Computed values

| compound | symmetry | system | theory | remark | result |
|---|---|---|---|---|---|
| pristine Pt(111) | - | surface Pt atom (bonded to 9 Pt, and to N and 3 Si of the adsorbate; 0.1 Å below the adsorbate-free surface's top heavy atom) beside reacted trisilylamine (split into H3NSi3 (on Pt) and 6 × H (on Pt)), coverage 0.94 × 10¹⁴ cm⁻² | r2SCAN ΔSCF on r2SCAN+rVV10 geometries | its lab check passed, but had no case like this; other products may be lower | BE(Pt 4f7/2) relative to the Fermi edge with single-line experimental calibration 71.35 eV; Pt 4f7/2 BE shift from the substrate signal 0.29 eV; initial-state contribution to the Pt 4f7/2 core-level shift relative to the substrate peak 0.15 eV; final-state component of the Pt 4f7/2 CLS (referenced to the substrate line) 0.14 eV |
| amorphous In-Ga-O with In:Ga = 1:2 | - | Ga atom (bonded to 5 O at 1.84 to 2.10 Å), non-defective cell, melt-quench realization 4 | r2SCAN with semicore states | such values missed their lab check; a learned potential made the glass | gallium-71 quadrupolar coupling C_Q 17.8 MHz |
| adsorbate-free Cu2O(111) | - | reaction Cu* + CF3COOH(g) → Cu vacancy holding 1 H + Cu(CF3COO)(g) at a top Cu atom (originally bonded to 1 O), in-plane supercell area: 1.24 nm2 | rev-vdW-DF2//r2SCAN+rVV10 | r2SCAN+rVV10 missed its lab check on which materials etch; its electronic state is in doubt | overall reaction energy per removed atom 2.00 eV |
| amorphous In-Ga-Zn-O (In:Ga:Zn = 2:1:1) | - | In atom (neighbours O at 2.07, 2.09, 2.15, 2.17 and 2.24 Å; nearest metal Ga at 3.14 Å; 3.64 Å from the defect) at an O vacancy (charge +2; the missing O was bonded to 2 Ga and 1 Zn; nearest metals Ga at 1.8 Å, Zn at 1.9 Å, Ga at 2.7 Å, Ga at 2.7 Å and Ga at 3.4 Å) | HSE06 ΔSCF on r2SCAN geometries | not checked against measurements; a learned potential made the glass; without the cell's charged background, about 0.2 eV higher per unit of positive charge | EB(In 3d) − ⟨EB(In 3d, defect-free film)⟩ 0.16 eV |
| the aqueous cleavage of the Si-B bond of SiH2(OH)-BH3⁻ (a cluster model of boron-doped silicon) by water (helped by NH3) | - | 3 further explicit waters, etchant at 1 mol/L, direct path with no adduct | PBE0-D3(BJ)/SMD//B3LYP-D4 | this method missed its lab check; the change with temperature is unreliable | log10(k_Eyring/s⁻¹) per bond at 80 °C with 1 mol/L etchant -8.1 |
| (2×1)-reconstructed Ge(100) surface with each dimer atom capped by one H | - | Si atom (in SiH3; bonded to 3 H, and to Ge of the surface) of the adsorbed product of the step Ge-H* + SiH3(NiPr2) → Ge-SiH3* + HNiPr2, coverage 0.78 × 10¹⁴ cm⁻² | PBEsol ΔSCF on r2SCAN+rVV10 geometries | its lab check passed, but had no case like this; the product may have lower forms | EB(Si 2p3/2) (adsorbate-free surface E_vac = 0, calibrated to one experimental line) 104.72 eV |
| amorphous InGaZnO4 with a surface OH density of 6.9 nm⁻² | - | band of the Al-O stretch of O bonded to Al and two Zn (one mode per cell) at the reacting site after the step O-H* + O-AlCl2* → (O)2AlCl* + HCl (earlier: AlCl3 monomer binds at O-H and loses Cl as HCl), slab model with a cell area of 1.2 nm² | DFT-PBEsol | such values missed their lab check in r2SCAN+rVV10; one small patch, and a learned potential made the glass; other bonds also changed, which the equation doesn't show; the product may have lower forms | ν̃_harm 798 cm⁻¹ |
| AlN(0001) with 0.75 F per top-layer Al atom | - | intact adsorbed InMe3, coverage 1.00 × 10¹⁴ cm⁻² | r2SCAN on r2SCAN+rVV10 geometries | the slab has an unscreened polarization field; partly dissociated, with a bond stretched by over 18%; at best metastable, as a reacted form is lower; a bond of the surface opens | ΔVL on adsorption with respect to the adsorbate-free substrate -1.01 eV |
| Hf–O bond cleavage in Hf(OH)F2-OHf(OH)3 (a cluster model of HfO2) by HF together with H3O⁺ in aqueous solution | - | 3 additional H2O treated explicitly, pre-associated etchant at 1 mol dm⁻³, initial addition of the new group to the metal as an alternative to the lowest route found | PBE0-D3(BJ)/SMD//B3LYP-D4 | this method missed its lab check; a structure keeps a stray imaginary mode; the metal has fewer neighbors than in many solids, so may react far more easily than its film; the metal may hold too few waters; ωB97M-V's barriers on metals are below measured ones; forms with a further bridge, which can be much lower, were left out | maximum Gibbs energy rise from the reactants or any minimum to a later transition state at 25 °C 65.0 kJ mol⁻¹ |
| Ge4SeS3 | #2 | Cu incorporated on the Ge sublattice, ordered alloy, host site 2i (neighbors: 2 × S, 1 × Se, ⟨d⟩ = 2.48 Å) | DFT-HSE06 | less sure for a partly filled d or f shell; a charge may not be stable; this method missed its lab check | (-1/-3) thermodynamic transition level above the valence band edge 1.63 eV; (-1/-3) thermodynamic transition level below the conduction band edge 0.01 eV |
| amorphous In-Ga-Zn-O (In:Ga:Zn = 2:3:1) | - | O atom (bonded to 1 In and 2 Ga; 3.60 Å from the defect) at interstitial H (charge +1; as a hydroxyl; nearest metals Ga at 2.4 Å, Ga at 2.5 Å, In at 2.7 Å, Ga at 2.9 Å and Ga at 3.0 Å) | DFT-r2SCAN | not checked against measurements; a learned potential made the glass; without the cell's charged background, about 0.2 eV higher per unit of positive charge; with the core hole its sign may differ | initial-state O 1s core-level binding energy shift relative to the O average in the defect-free film -0.37 eV; initial-state ΔBE(O 1s) vs. the same atom without the defect 0.16 eV |
| monoclinic HfO2 | #14 | La incorporated on the Hf sublattice complexed with C incorporated on the O sublattice, charge +2, spin 1/2, on the O site with 3 Hf at a mean 2.08 Å, about C1 symmetry, nucleus: C with 2 O at 1.40 to 1.42 Å and 2 Hf at 2.37 to 2.47 Å, part of the defect and with the most spin | PBEsol on HSE06 geometries | - | isotropic ¹³C hyperfine coupling constant 67.3 MHz; ¹³C anisotropic hyperfine parameter b (A∥ = a + 2b) 58.7 MHz; spin-up minus spin-down electron count in the atom's Voronoi cell 0.552 electrons |